First-principles data

[hybrid DFT (HSE06)] rhombohedral NaZn₄Sb₃ (space group No. 166): calculated band gap = 0.00 eV